First-principles data

formula  system  method  remark  result
an N dangling bond (backed by two Si) near the interface of Si3N4 on Si(001)  0.1 Å into the amorphous Si3N4 from interface 2  hybrid DFT (HSE06)  one site in one model  net spin moment (charge state -1) 0.00 μB; length of the N atom's shortest bond, to Si (charge state -1) 1.634 Å; intrinsic atomic orbital (IAO) charge of the N atom (charge state -1) -1.14 e
V_N near the interface of SiO2 and Si3N4, with SiO2 on top  1.8 Å deep in the a-Si3N4 layer measured from interface 1, bonded to 3 Si  hybrid DFT (HSE06)  one site in one model; the defect moves or rebonds away from this site  net spin moment (charge state 0) 1 μB; shortest distance across the vacancy, Si-Si (charge state 0) 2.93 Å; largest Hirshfeld spin of one atom, on Si (charge state 0) 0.48 μB
a Ga dangling bond (backed by three N) with added F near the interface of SiO2 on the polar faces of Al0.25Ga0.75N  0.5 Å into the Al0.25Ga0.75N from interface 1, the metal face, (0001), of Al0.25Ga0.75N against SiO2  hybrid DFT (HSE06)  one site in one model; the passivant doesn't stay bonded at the defect; the defect moves or rebonds away from this site  net spin moment (charge state 0) 0.00 μB; length of the F atom's shortest bond, to Al (charge state 0) 1.67 Å; intrinsic atomic orbital (IAO) charge of the F atom (charge state 0) -0.57 e
As on S's site in free-standing monolayer 1T-PtS2  -  hybrid DFT (HSE06)  such sites, shapes and spins missed their lab check  net spin moment (charge +1) 0.0 μB; distance from the As atom to its nearest neighbour, Pt (charge +1) 2.36 Å; Bader charge of the As atom (charge +1) 0.63 e; net spin moment (charge 0) 1 μB; distance from the As atom to its nearest neighbour, Pt (charge 0) 2.41 Å; Bader charge of the As atom (charge 0) 0.49 e
an O vacancy with added NH near the interface of amorphous HfO2 on amorphous In2O3  0.0 Å into the amorphous HfO2 from interface 1  hybrid DFT (HSE06)  one site in one model; the passivant doesn't stay bonded at the defect; its depth differs with its charge  net spin moment (charge state +4) 2 μB; largest Hirshfeld spin of one atom, on N (charge state +4) 0.98 μB
an O vacancy near the interface of HfO2/SiO2 on Si0.75Ge0.25(001) strained to Si  2.2 Å into the amorphous SiO2 from interface 1, the upper (001) face of Si0.75Ge0.25 against SiO2, at a site bonded to 2 Si  hybrid DFT (HSE06)  one site in one model  net spin moment (charge state +1) 1 μB; shortest distance across the vacancy, Si-Si (charge state +1) 2.93 Å; largest Hirshfeld spin of one atom, on Si (charge state +1) 0.61 μB
B on S's site in free-standing monolayer 1T-HfS2  -  hybrid DFT (HSE06)  a carrier spreads over the cell; such sites, shapes and spins missed their lab check  net spin moment (charge 0) 1 μB; distance from the B atom to its nearest neighbour, S (charge 0) 1.95 Å; Bader charge of the B atom (charge 0) -0.29 e
interstitial H near the interface of SiO2 on Si0.75Ge0.25(110) strained to Si  0.1 Å into the Si0.75Ge0.25 from interface 2, bonded to 2 Si at charge +1, bonded to 1 Si at charge -1  hybrid DFT (HSE06)  one site in one model; its depth differs with its charge  net spin moment (charge state +1) 0.00 μB; length of the H atom's shortest bond, to Si (charge state +1) 1.581 Å; intrinsic atomic orbital (IAO) charge of the H atom (charge state +1) -0.16 e
SiO2/Si(110) interface with a nearby oxygen vacancy  5.5 Å deep in the a-SiO2 layer measured from interface 2, bonded to 2 Si  hybrid DFT (HSE06)  one site in one model  net spin moment (charge state 0) 0.00 μB; shortest distance across the vacancy, Si-Si (charge state 0) 2.55 Å
single O atom on freestanding 1L h-BN with one V_B defect  at the maximum of the minimum-energy path through the sheet  rev-vdW-DF2 on r2SCAN+rVV10 geometries  a lower path may be missing  net spin moment 1 μB
O vacancy near an interface of the HfO2/SiO2/Si(110) stack  interface 2: first SiO2/HfO2 interface, depth in amorphous HfO2: 3.5 Å, nearest neighbors of site: 3 Hf  hybrid DFT (HSE06)  one site in one model  net spin moment (charge state 0) 0.00 μB; shortest distance across the vacancy, Hf-Hf (charge state 0) 3.39 Å
Zn-on-Al substitutional defect near the amorphous Al2O3/amorphous InGaZn4O7 heterointerface  0.9 Å deep in the a-Al2O3 layer measured from interface 1, bonded to 4 O  hybrid DFT (HSE06)  one site in one model  net spin moment (charge state 0) 1 μB; length of the Zn atom's shortest bond, to O (charge state 0) 1.9 Å; intrinsic atomic orbital (IAO) charge of the Zn atom (charge state 0) 1.52 e; largest Hirshfeld spin of one atom, on O (charge state 0) 0.86 μB
hydrogen interstitial near the heterointerface of an amorphous HfO2 film on amorphous SiO2  0.4 Å from interface 2 in a-SiO2, bonded to 1 O for q = +1 and to 1 Si for q = -1  hybrid DFT (HSE06)  one site in one model; the H stays a proton, with its electrons on the stack's own atoms  net spin moment (charge state 0) 1 μB; length of the H atom's shortest bond, to O (charge state 0) 0.997 Å; intrinsic atomic orbital (IAO) charge of the H atom (charge state 0) 0.39 e; largest Hirshfeld spin of one atom, on Hf (charge state 0) 0.41 μB
O vacancy complexed with added hydrogen near the interface of a HfO2 film with its Si(001) substrate  0.3 Å into the amorphous HfO2 from interface 1, the upper (001) face of Si against HfO2  hybrid DFT (HSE06)  one site in one model  net spin moment (charge state 0) 1 μB; length of the H atom's shortest bond, to Si (charge state 0) 1.51 Å; intrinsic atomic orbital (IAO) charge of the H atom (charge state 0) -0.17 e; largest Hirshfeld spin of one atom, on Si (charge state 0) 0.47 μB
Si dangling bond (backed by two N and one O) with added Cl near the interface of Si4O5N2 on Si(001)  distance from interface 1 into the amorphous Si4O5N2: 4.1 Å  hybrid DFT (HSE06)  one site in one model  net spin moment (charge state 0) 0.00 μB; length of the Cl atom's shortest bond, to Si (charge state 0) 2.073 Å; intrinsic atomic orbital (IAO) charge of the Cl atom (charge state 0) -0.30 e
single Ar atom on freestanding 1L h-BN with one V_N defect  the relaxed defect's two sides differ, and one is called the upper, in its physisorption well on the upper side  HSE06-D3(BJ) on r2SCAN+rVV10 geometries  -  net spin moment 1 μB; computed gap between the filled and empty levels at Γ (in a periodic sheet of 71 atoms) 1.86 eV